Calculated properties

formula  symmetry  system  method  remark  result
Si₂N₂O (disilicon dinitride oxide)  Cmc2₁  hydrogen-carbon pair (Hᵢ–C_{N}), lowest-energy structure taken separately for each charge  hybrid DFT (HSE06)  not checked against measurements  minimum principal component of the elastic dipole tensor for q = 0 (positive = expansive) 0.0 eV; intermediate principal elastic dipole component, charge 0 (sign convention: positive = expansive) 2.4 eV; largest eigenvalue of the defect force-dipole tensor at charge 0 (positive when the defect expands the lattice) 4.3 eV
clean (110) surface of rutile-phase GeO₂ following HCl adsorption to a coverage of 3.7 molecules/nm²  -  removal of one surface atom as GeCl4(g), 1.07 nm^2 surface supercell  r²SCAN+rVV10  not checked against measurements; an upper bound; sensitive to the slab's thickness  removal energy of the most easily removed site found, with surface species providing any ligands 5.13 eV
amorphous In-Zn-O with In:Zn = 1:5  -  O atom (bonded to 1 In and 2 Zn; to 1 In and 3 Zn without the defect; 1.60 Å from the defect) at interstitial H (charge -1; as a hydroxyl; nearest metals Zn at 2.4 Å, Zn at 2.5 Å, Zn at 2.7 Å, Zn at 2.8 Å and Zn at 2.8 Å)  HSE06 on r²SCAN geometries  such values missed their lab check; a learned potential made the glass; it may ionize in a larger cell; metals trap two of the electrons, and in HSE06 such forms are almost never as stable as charge +1  ¹⁷O quadrupolar coupling constant C_Q -3.70 MHz
GaN(10-10) with one OH on each top Ga and one H on each top N, after adsorption of 4.1 HF per nm²  -  0.99 nm^2 surface supercell  r²SCAN+rVV10  a rebuilt layer, which a real surface needn't reach; from a provisional projection  mean ICOHP for H-N pairs where the added H binds to 1 N -8.89 eV; mean ICOBI per H–N bond, added H with 1 N neighbours 0.86